Task: estimate the HSE06 ΔSCF on r²SCAN geometries result for a Ga atom (with a share of the trapped electrons; neighbours O at 1.80, 1.90 and 1.96 Å; nearest metal Ga at 2.35 Å; 1.77 Å from the defect) at an O vacancy holding one H (charge -1; as H on metal; the missing O was bonded to 3 Ga; nearest metals Ga at 1.8 Å, Ga at 1.8 Å, Ga at 1.9 Å, Zn at 3.6 Å and Ga at 3.6 Å) in a-GaZnO (Ga:Zn = 5:1) (remark: not checked against measurements; a learned potential made the glass; metals trap two of the electrons; without the cell's charged background, about 0.2 eV higher per unit of positive charge).
Answer: core-level Ga 2p binding-energy shift (relative to its element's mean in the defect-free film) -1.00 eV

Task: estimate the HSE06 ΔSCF on r²SCAN geometries result for a Ga atom (neighbours O at 1.83, 1.94, 2.03 and 2.06 Å; H at 1.62 Å; nearest metal Ga at 3.06 Å; 1.62 Å from the defect) at an O vacancy holding two H (charge 0; as two H on metals; the missing O was bonded to 3 Ga; nearest metals Ga at 1.6 Å, Ga at 2.0 Å, Ga at 2.1 Å, Ga at 3.0 Å and Ga at 3.6 Å) in amorphous Ga2O3 (a-Ga2O3) (remark: not checked against measurements; a learned potential made the glass).
Answer: core-level Ga 2p binding-energy shift (relative to its element's mean in the defect-free film) -0.20 eV

Q: What does r²SCAN ΔSCF on HSE06 geometries give for a Ga atom (bonded to 3 N at 1.91 to 2.00 Å and 1 O at 1.94 Å; bonded to the added O; 1.2 Å into the Al0.25Ga0.75N from the interface at the N face (000-1) of Al0.25Ga0.75N) at an N dangling bond (backed by two Al and one Ga) with O in place of the N (charge 0; 1.0 Å into the Al0.25Ga0.75N from the interface at the N face (000-1) of Al0.25Ga0.75N) in a stack of SiO2 on the polar faces of Al0.25Ga0.75N (remark: atoms' shifts narrowly missed their lab check; one small model of the interface)?
A: The core-level Ga 2p binding-energy shift (relative to the mean line inside the Al0.25Ga0.75N without the defect) is 0.84 eV.

Task: estimate the HSE06 ΔSCF on r²SCAN geometries result for As on Ga's site next to Be on Ga's site in zinc-blende GaAs (F-43m) (charge +1, atom: Ga with 4 As at 2.44 to 2.51 Å, 4.1 Å from the defect) (remark: such values missed their lab check, which had only other elements; one k-point can split like atoms by about 0.3 eV).
Answer: core-level Ga 2p binding-energy shift (relative to the perfect crystal) 0.37 eV

Q: What does HSE06 ΔSCF on r²SCAN geometries give for the (Li_i–Ga_Si) defect complex in quartz (silicon(IV) oxide) (P3221, #154) (charge 0, atom: Ga with 4 O at 1.78 to 1.86 Å, part of the defect) (remark: such values missed their lab check, which had only other elements)?
A: The core-level Ga 2p binding-energy shift (relative to Ga on Si's site at charge -1) is 1.38 eV.

Q: What does HSE06 ΔSCF on r²SCAN geometries give for a Ga atom (neighbours O at 1.81, 1.87, 1.87 and 1.93 Å; nearest metal Zn at 2.99 Å) in In-Ga-Zn oxide (amorphous, 1:2:1 metal atomic ratio) (defect-free, quenched sample 7) (remark: not checked against measurements; a learned potential made the glass)?
A: The core-level Ga 2p binding-energy shift (relative to its element's mean in the defect-free film) is 0.25 eV.

Q: What does LAK ΔSCF on r²SCAN geometries give for a Ga atom (neighbours O at 1.82, 1.88, 1.90, 2.02 and 2.16 Å; nearest metal Zn at 2.91 Å) in In-Ga-Zn oxide (amorphous, 5:1:6 metal atomic ratio) (defect-free, quenched sample 6) (remark: not checked against measurements; a learned potential made the glass)?
A: The core-level Ga 2p binding-energy shift (relative to its element's mean in the defect-free film) is 0.01 eV.

Q: What does LAK ΔSCF on r²SCAN geometries give for a Ga atom (with a share of the trapped electrons; neighbours O at 1.88, 1.88 and 1.93 Å; nearest metal Ga at 2.78 Å; 1.5 Å from the defect) at an O vacancy (charge 0; the missing O was bonded to 2 In and 2 Ga; nearest metals Ga at 1.5 Å, In at 1.8 Å, In at 2.2 Å, Ga at 2.5 Å and Ga at 3.7 Å) in a-InGaO (In:Ga = 1:2) (remark: not checked against measurements; a learned potential made the glass)?
A: The core-level Ga 2p binding-energy shift (relative to its element's mean in the defect-free film) is -0.17 eV.